crystal & symmetry & system & theory & remark & result \\
\hline
NbCoO4 & C2/m & - & r2SCAN+U & - & cobalt phonon band centre 339 cm⁻¹; niobium phonon band centre 278 cm⁻¹; oxygen phonon band centre 490 cm⁻¹ \\
Tl2SiSe3 & P-1 & - & r2SCAN & - & hole Fröhlich mass 0.81 m_0; electron Fröhlich mass 0.48 m_0 \\
double perovskite MgLa2GeO6 & - & 600 K & r2SCAN & - & median mean free path of heat-carrying phonons 1.2 nm; v_median of heat-carrying phonons 2.5 km/s; thermal-conductivity-weighted median phonon lifetime 0.72 ps \\
Ni2MgH3 & Cmce & - & r2SCAN+SOC & The undoped crystal's own electrons and holes change the coefficient by 10 μV/K or more up to 10²⁰ per cm³ at 300 K, up to 10²¹ at 600 K and up to 10²¹ at 900 K, and the second set's often at heavier doping and lower temperature too. Those values hang on the overlap, and on giving electrons and holes the same relaxation time. r2SCAN can close a real gap & ratio of c-axis electrical conductivity to relaxation time at 300 K without doping 350 ×10¹⁸ per Ω m s; ratio of c-axis electrical conductivity to relaxation time at 600 K without doping 350 ×10¹⁸ per Ω m s; ratio of c-axis electrical conductivity to relaxation time at 900 K without doping 350 ×10¹⁸ per Ω m s \\
B2 AgYb & - & - & r2SCAN & - & square root of the per-axis mean-square displacement (MSD) of Yb at 0 K 0.038 Å; square root of the per-axis mean-square displacement (MSD) of Ag at 0 K 0.049 Å \\
gadolinium zirconate & C2/m & - & r2SCAN and HSE06 & - & high-frequency dielectric constant 3.42; ε_ion 7.37; RI 1.85; linear birefringence 0.059; reflectance in the transparent region below the gap 0.089; αe 19.7 Å³ per formula unit \\
Hf3Sr4O10 & I4/mmm & positive charge carriers (holes) & HSE06+SOC & - & Seebeck coefficient at 300 K and a carrier concentration of 1e+18 cm⁻³ 626 μV K⁻¹; Seebeck coefficient at 300 K and a carrier concentration of 1e+19 cm⁻³ 430 μV K⁻¹; Seebeck coefficient at 300 K and a carrier concentration of 1e+20 cm⁻³ 246 μV K⁻¹; Seebeck coefficient at 300 K and a carrier concentration of 1e+21 cm⁻³ 127 μV K⁻¹ \\
CrIn2F4 & P2/m & - & r2SCAN+U+rVV10 & has imaginary modes & frequency of the most unstable phonon mode -289 cm⁻¹ \\
CsNaGa2H8 & R-3 & - & r2SCAN & - & cesium phonon band centre 51 cm⁻¹; sodium phonon band centre 123 cm⁻¹; gallium phonon band centre 117 cm⁻¹; hydrogen phonon band centre 1004 cm⁻¹ \\
ScFeBa2O5 & P2_1/m & - & r2SCAN+U & - & barium phonon band centre 101 cm⁻¹; iron phonon band centre 288 cm⁻¹; scandium phonon band centre 279 cm⁻¹; oxygen phonon band centre 358 cm⁻¹ \\
PuSr2NaO6 & P2_1/c & 300 K & r2SCAN & - & phonon frequency at 50% of cumulative κ_lat (grain size 100 nm) 54 cm⁻¹; phonon frequency at 90% of cumulative κ_lat (grain size 100 nm) 347 cm⁻¹ \\
CsTe2O6 & R-3m & 300 K & r2SCAN & - & κ_lat (a axis) 2.6 W/(m K); κ_lat (b axis) 2.6 W/(m K); lattice thermal conductivity along the c axis 2.5 W/(m K) \\
Ba6AsP3 & R3 & - & HSE06+SOC & - & intrinsic S at T = 900 K (DOS scattering model) -748 μV K⁻¹ \\
low-temperature germanium(IV) sulfide & Fdd2 & - & r2SCAN+rVV10 and r2SCAN & - & Fröhlich α (electrons) 1.37; e⁻ polaron binding energy 49 meV; effective mass of the electron polaron 1.5 m_0; hole–LO-phonon Fröhlich coupling αh 2.87; polaron binding energy Ep (holes) 106 meV; h⁺ polaron eff. mass 8.7 m_0 \\
CdGeAsP & I2_12_12_1 & 300 K & r2SCAN & - & intragranular κ_lat along the a axis (grain size 100 nm) 3.3 W/(m K); intragranular κ_lat along the b axis (grain size 100 nm) 3.4 W/(m K); lattice thermal conductivity along the c axis within a single 100 nm grain 2.8 W/(m K) \\
Ba3SiO5 & I4/mcm & holes & HSE06+SOC & - & Seebeck coefficient at 300 K and a carrier concentration of 1e+18 cm⁻³ 712 μV K⁻¹; Seebeck coefficient at 300 K and a carrier concentration of 1e+19 cm⁻³ 515 μV K⁻¹; Seebeck coefficient at 300 K and a carrier concentration of 1e+20 cm⁻³ 322 μV K⁻¹; Seebeck coefficient at 300 K and a carrier concentration of 1e+21 cm⁻³ 148 μV K⁻¹ \\